First-principles data

Y2ZnSb4 (space group P-4m2) was studied in HISS, where its density of states within about 0.4 eV of the Fermi level equals 0.223 states/eV per atom. Within HSEsol, PdAsO4 (space group I41md) is found to have a density of states within about 0.4 eV of the Fermi level of 0.270 states/eV per atom. Within r²SCAN, the neutral point defect V_Ra in WScRa2O6 (space group No. 225) (cell size N_atoms = 40) is found to have a density of states within about 0.4 eV of the Fermi level of 0.215 states/eV per atom. Within r²SCAN, the point defect Rh_Co in Co4IrTi (space group No. 216) (1 of 16 replaced) (remark: doubtful) is found to have a density of states within about 0.4 eV of the Fermi level of 0.949 states/eV per atom, a spin polarisation near the Fermi level of -50.33 %, a net spin moment of the cell of 27 μB and a largest spin moment on one atom of 1.919 μB. Within r2SCAN-L, the point defect Pt_Ir (next to 4 Ir and 4 Ni) in Ni5Ir5La2 (space group No. 47) (1 of 10 replaced) is found to have a density of states within about 0.4 eV of the Fermi level of 0.942 states/eV per atom. Al3NiPtRu (space group No. 99) was studied in HSE, where its density of states within about 0.4 eV of the Fermi level equals 0.210 states/eV per atom. FeRu2Ti3 (space group No. 123) was studied in LDA (remark: doubtful: the average over energy may be far from the value at the Fermi level itself, and can even change the other way), where its density of states within about 0.4 eV of the Fermi level equals 0.445 states/eV per atom. The point defect Cl_O in BiCu3O4 (space group No. 223) (1 of 16 replaced) was studied in SOGGA11, where its density of states within about 0.4 eV of the Fermi level equals 0.446 states/eV per atom. Within r²SCAN, InZn2Sc3 (space group No. 123) is found to have a density of states within about 0.4 eV of the Fermi level of 0.655 states/eV per atom. Within GGA-PBEsol, the point defect Te_P in AlCu5P (space group No. 123) (1 of 4 replaced) is found to have a density of states within about 0.4 eV of the Fermi level of 0.315 states/eV per atom. V2Ru3Zn (space group P4/mmm) was studied in GGA-PBEsol, where its density of states within about 0.4 eV of the Fermi level equals 0.688 states/eV per atom. The neutral point defect V_Te (site 1 of 2) in ZnY8P3Te4 (space group No. 166) (cell size N_atoms = 32) was studied in r²SCAN, where its density of states within about 0.4 eV of the Fermi level equals 0.528 states/eV per atom.